DFT results

rev-vdW-DF2 gives the decomposition of adsorbed Al(CH3CH(CH2)CH3)2F to adsorbed Al(CH3CH(CH2)CH3)2 and adsorbed F on γ-TiAl(110) with Al termination a transition-state Al–F bond length for the bond being broken of 3.19 Å, an imaginary frequency of the transition state (magnitude, rigid slab) of 114 cm⁻¹, a net atomic Bader charges summed over the adsorbate in the transition state of -1.48 e and a ZPE correction to Ea,fwd of -0.02 eV. rev-vdW-DF2 gives AlClF* dissociation to AlCl* + F* on the CoAl(110) surface exposing both Al and Co a transition-state Al–F bond length for the bond being broken of 2.69 Å, an imaginary frequency of the transition state (magnitude, rigid slab) of 136 cm⁻¹, a net atomic Bader charges summed over the adsorbate in the transition state of -0.06 e and a ZPE correction to Ea,fwd of -0.02 eV.